Calculated properties

* W(CO)6 adsorbed on α-quartz SiO2(0001) with 9.7 geminal silanols per nm², coverage 0.70 per nm², intact: ωB97M-V//r2SCAN+rVV10 (remark: the same calculation in r2SCAN+rVV10 missed its lab check) binding energy to the surface (negative if bound) -0.61 eV
* baddeleyite-type hafnium dioxide, interstitial Ag atom, total magnetic moment 0 μB for q = +3 and 1 μB for q = +2: r2SCAN + one-dimensional multiphonon theory with HSE06 coupling (remark: the host also self-traps holes; the repulsion is overstated; such values missed their lab check badly, and real capture can be far faster) hole-capture cross section of the +2 charge state at 300 K, direct multiphonon process 4.6e-20 cm²
* ruthenium metal in P6$_{3}$/mmc, Al_Ru-H_i pair, 4.28 Å pair in a 96-site cell, 1 host atom common to both first shells, H–Ru coordination number 6: r2SCAN meta-GGA excess relaxation volume of the pair over the two separated defects combined -0.1 Å^3, largest displacement among the host lattice atoms 0.04 Å, QTAIM atomic charge q(Al) 2.01 e, minimum Al-Ru distance 2.66 Å, off-center displacement of Al 0.01 Å, QTAIM atomic charge q(H) -0.20 e
* hafnon (hafnium orthosilicate), O vacancy, lowest-energy structure taken separately for each charge: DD-r2SCAN (remark: not checked against measurements) lowest principal value of the force dipole tensor at defect charge q = 0 (positive when it dilates the crystal) -8.8 eV, second-largest principal component of the elastic dipole tensor for charge state 0 (positive if the defect expands the lattice) -3.9 eV, highest principal component of the elastic dipole tensor, P$_{max}$ (charge state 0, positive for expansion of the host) -3.3 eV
* wurtzite aluminium nitride, Ga on the Al site complexed with an interstitial H atom, charge +1, atom: Ga with 4 N at 1.93 to 1.95 Å, part of the defect: r2SCAN ΔSCF (remark: such values missed their lab check, which had only other elements) Ga 2p core-level binding energy shift relative to substitutional Ga on the Al site in charge state 0 0.49 eV, initial-state contribution to the Ga 2p core-level shift relative to substitutional Ga on the Al site in charge state 0 0.48 eV, core-hole screening contribution to the Ga 2p binding-energy shift with respect to substitutional Ga_Al with charge 0 0.01 eV
* amorphous multicomponent oxide with In, Ga and Zn cations in a mole ratio of 3:2:1, O atom (bonded to 1 In and 2 Ga at 1.84 to 2.13 Å), defect-free, melt-quenched sample 2: r2SCAN with semicore states (remark: such values missed their lab check; a learned potential made the glass) oxygen-17 quadrupolar coupling C_Q -4.62 MHz
* amorphous In-Ga-O with In:Ga = 1:5, O atom (bonded to 4 Ga; to 3 Ga without the defect; 4.00 Å from the defect) at an O vacancy holding one H (charge -1; as H on metal; the missing O was bonded to 3 Ga; nearest metals Ga at 1.6 Å, In at 1.8 Å, Ga at 2.1 Å, Ga at 3.1 Å and Ga at 3.4 Å): r2SCAN meta-GGA (remark: such values missed their lab check; a learned potential made the glass; metals trap two of the electrons, and in HSE06 such forms are almost never as stable as charge +1; the sign means little, as η is near 1) oxygen-17 quadrupolar coupling C_Q 1.50 MHz, quadrupole asymmetry parameter η 0.94
* gaseous Mg(CF3)2, name: bis(trifluoromethyl)magnesium: binary-encounter-Bethe (BEB) theory on Hartree-Fock orbitals with an ωB97M-V threshold (remark: not checked against measurements) total electron impact ionisation cross-section at 12 eV 0.103 Å², total electron impact ionisation cross-section at 15 eV 0.442 Å², total electron impact ionisation cross-section at 20 eV 1.38 Å², total electron impact ionisation cross-section at 30 eV 4.47 Å², total electron impact ionisation cross-section at 50 eV 8.14 Å², total electron impact ionisation cross-section at 70 eV 9.77 Å²
* amorphous InGaZnO$_{4}$ with a low mass density of 5.53 g cm⁻³, O atom (bonded to 1 In, 1 Ga and 1 Zn; 3.36 Å from the defect) at an O vacancy holding one H (charge +1; as H on metal; the missing O was bonded to 3 Ga and 1 Zn; nearest metals Ga at 2.1 Å, Zn at 2.2 Å, Ga at 2.4 Å, Ga at 2.5 Å and Ga at 3.1 Å): LAK on r2SCAN geometries (remark: such values missed their lab check; a learned potential made the glass; the structure isn't a minimum in HSE06) oxygen-17 quadrupolar coupling C_Q 3.63 MHz
* amorphous multicomponent oxide with In, Ga and Zn cations in a mole ratio of 1:3:2, Ga atom (bonded to 4 O at 1.79 to 1.91 Å), defect-free, melt-quenched sample 5: r2SCAN with semicore states (remark: such values missed their lab check; a learned potential made the glass) gallium-71 quadrupolar coupling C_Q 24.4 MHz
* the gas-phase reaction CuCp2 + H2O → CuCp(OH) + CpH: PBE0-D3(BJ) magnitude of the imaginary frequency at the transition state 783 1/cm, TS O-H bond distance (cleaving bond) 1.406 Å, TS Cu-C bond distance (cleaving bond) 3.030 Å, C-H distance of the forming bond at the TS 1.263 Å, Cu-O distance of the forming bond at the TS 1.890 Å
* amorphous In-Ga oxide (In:Ga = 1:1), O atom (bonded to 1 In and 2 Ga; 3.19 Å from the defect) at an O vacancy holding one H (charge +1; as H on metal; the missing O was bonded to 2 In and 1 Ga; nearest metals In at 1.8 Å, In at 2.0 Å, Ga at 2.8 Å, In at 3.6 Å and Ga at 3.7 Å): r2SCAN meta-GGA (remark: such values missed their lab check; a learned potential made the glass; includes a lasting rearrangement of the glass) oxygen-17 quadrupolar coupling C_Q 5.41 MHz, quadrupole asymmetry parameter η 0.37
* gaseous IrH(CO)⁻, doublet, anion of: carbonylhydridoiridium: ωB97X-D3(BJ) zero-point vibrational energy (ZPVE) 0.384 eV, lowest normal-mode frequency (harmonic) 257 1/cm, highest harmonic vibrational frequency 1981 1/cm
* Pca2₁ Hf$_{0.5}$Zr$_{0.5}$O$_{2}$ with 6.25% La on cation sites, compensated by vacancies on 1.56% of O sites, Hf$_{15}$Zr$_{15}$La$_{2}$O$_{63}$ SQS (one configuration), (001) film strained biaxially by 0%, collective polarization reversal, anions crossing the cation planes, Pbcm-mediated: DFT-LDA (remark: the same calculation in r2SCAN+rVV10 missed its lab check; real films switch at far lower fields) intrinsic E$_{c}$ from the steepest slope of the path (forward) 17.4 MV/cm, backward intrinsic coercive field (maximum-slope estimate from the switching path) 16.8 MV/cm
* clean RuAl(110), N atom (bonded to 2 Ru and Al of the surface) of reacted NO (split into N (on Al and Ru) and O (on Al and Ru)), θ = 1.00 nm⁻²: PBEsol ΔSCF on r2SCAN+rVV10 geometries (remark: its lab check passed, but had no case like this; other products may be lower) Fermi-referenced N 1s XPS binding energy calibrated to a single measured peak 397.19 eV
* the reactant complex of the gas-phase ligand exchange AlH(CH3)2 + SiH2I2 → Al(CH3)2I + SiH3I, singlet: ωB97X-D3(BJ) aluminum–hydrogen distance for the bond that the reaction cleaves 1.61 Å, Mayer bond order (MBO) of the Al–H bond cleaved during the reaction 0.83, silicon–iodine distance for the bond that the reaction cleaves 2.45 Å, Mayer bond order (MBO) of the Si–I bond cleaved during the reaction 1.03, d(Al–I) for the bond formed by the reaction 2.84 Å, Mayer bond order of the Al–I bond formed in the reaction 0.32
* α-aluminium oxide, C on the Al site complexed with an Al vacancy, charge +3, spin 5/2, about C1 symmetry, nucleus: Al with 6 O at 1.83 to 2.00 Å, 1.98 Å from the atom with the most spin: HSE06 hybrid DFT (remark: the isotropic part lacks core polarization) ²⁷Al principal hyperfine constant A$_{ii}$ (smallest in magnitude) -7.66 MHz, ²⁷Al principal hyperfine constant A$_{ii}$ (middle in magnitude) -7.87 MHz, largest-magnitude principal component of A(²⁷Al) -7.96 MHz
* SiHCH2CHCH2 adsorbed on Si-terminated PtSi(011) (axes b < a < c): optB88-vdW//rev-vdW-DF2 (remark: the same calculation in rev-vdW-DF2 missed its lab check) formation energy referenced to gas-phase CH$_{4}$, SiH$_{4}$ and H$_{2}$ 1.22 eV
* elemental silicon-I, N on a lattice site complexed with an interstitial O atom, charge 0, spin 1/2, about C1 symmetry, nucleus: Si with 4 Si at 2.35 to 2.36 Å, 3.73 Å from the atom with the most spin: HSE06 hybrid DFT (remark: the isotropic part lacks core polarization) ²⁹Si principal hyperfine coupling constant (smallest in magnitude) -28.8 MHz, ²⁹Si A-tensor principal component of second-largest magnitude -30.2 MHz, largest-magnitude principal component of A(²⁹Si) -41.3 MHz
* F–Si bond cleavage in SiF* to form F* and Si* on Ni-terminated δ-Ni$_{2}$Si(100) (axis convention b < a < c): RPBE//rev-vdW-DF2 (remark: not checked against measurements; the surface itself rearranges) ΔE$_{rxn}$ (species adsorbed separately) 0.59 eV
* gaseous BBr2I, name: dibromoiodoborane: r2SCAN-D4//ωB97X-D3(BJ) (remark: not checked against measurements) vertical electron affinity EA_v 0.67 eV, electron affinity (adiabatic) 1.19 eV, E(neutral) − E(anion) at the anion's equilibrium geometry 2.06 eV
* Mg–La pair (neutral atoms, isolated), ΔE = E$_{pair}$ − ΣE_atom, lowest electronic state identified: scalar-relativistic MP2 (remark: not checked against measurements) interatomic potential at 1.2 Å 64.70 eV, interatomic potential at 1.3 Å 46.97 eV, interatomic potential at 1.4 Å 33.71 eV, interatomic potential at 1.5 Å 24.16 eV, interatomic potential at 1.6 Å 17.19 eV, interatomic potential at 1.8 Å 8.986 eV
* amorphous multicomponent oxide with In, Ga and Zn cations in a mole ratio of 1:1:4, Zn atom (neighbours O at 1.88, 1.95, 1.99 and 2.00 Å; nearest metal Zn at 2.70 Å; 3.9 Å from the defect) at interstitial H (charge +1; as a hydroxyl; nearest metals Zn at 2.5 Å, In at 2.6 Å, Ga at 2.7 Å, In at 2.8 Å and Zn at 2.9 Å): LAK on r2SCAN geometries (remark: such values missed their lab check; a learned potential made the glass) ⁶⁷Zn quadrupole coupling constant (C_Q) -14.6 MHz, quadrupole asymmetry parameter η 0.36
* polar orthorhombic (Pca21) HfO2 with Se on 6.25% of the anion sites, tetragonal-phase-mediated homogeneous ferroelectric switching, Hf$_{32}$O$_{60}$Se$_{4}$ supercell, zero external stress: DFT (PBEsol) (remark: not checked against measurements; the tetragonal structure is no minimum here, so the path may pass by others) polarisation switching barrier 121.0 meV per formula unit, relative energy of the reversed state (initial state = 0, dopants not redistributed) 0.0 meV per formula unit, half the switched polarization along c 67.4 μC/cm²